Calculations on RbNdSe<sub>2</sub> in R-3m with HSE06 (remark: 4f levels left out) yield a calculated band gap of 2.6 eV.
With r²SCAN+rVV10, we obtain for monoclinic GaAlO3 in C2/m a crystallographic density D<sub>x</sub> of 4.83 g/cm3 and an E<sub>coh</sub> of 5.79 eV atom⁻¹.
Calculations on GaAlAsP in R3m with an optimally tuned hybrid with spin-orbit coupling yield a calculated band gap of 2.0 eV.
With QSGW with the vertex, we obtain for CsGaS<sub>2</sub>-mC16 an E<sub>g</sub> (QSGW with vertex corrections) of 5.49 eV and a minimum vertical gap E<sub>g</sub>,dir at the vertex-corrected QSGW level of 5.51 eV.
Calculations on LaNd<sub>3</sub>Ga<sub>4</sub>O<sub>12</sub> in Pm with r2SCAN (remark: 4f levels left out) yield a calculated band gap of 4.5 eV.
Calculations on neutral Va<sub>O</sub> in Y<sub>4</sub>Ti<sub>3</sub>SnO<sub>14</sub> in R-3m with r2SCAN yield a total magnetic moment difference (cell with one vacancy minus perfect cell) of 0.00 μ_B.
Calculations on CeNi<sub>2</sub>Al<sub>5</sub> in Immm with r2SCAN yield a formation enthalpy of -0.6 eV atom⁻¹.
With r2SCAN, we obtain for Pt<sub>2</sub>Cu in P-3m1 a modulus of elasticity in shear of 75 GPa and an elastic modulus of 204 GPa.
Calculations on ScRh3B in Pm-3m with r2SCAN yield a K<sub>0</sub> of 214 GPa.
With r2SCAN, we obtain for Ta<sub>5</sub>NbC<sub>6</sub> in C2/m a total magnetic moment per atom of 0.0 Bohr magnetons per atom.
With r2SCAN, we obtain for trirutile CuTa<sub>2</sub>O<sub>6</sub> an elongation of the equilibrium crystal shape of 1.18, an ECS flatness of 1, a Wulff area ratio A<sub>hkl</sub>/A<sub>total</sub> for the dominant form of 41 %, an area-weighted mean surface energy from the Wulff construction of 1.09 J m-2, a formation energy at a particle size of 5 nm of -2.434 eV atom⁻¹ and a Wulff crystal sphericity of 0.95.
With r2SCAN, we obtain for Dy<sub>2</sub>Se<sub>3</sub> in Fddd a mean atomic volume of 29 Å³/atom.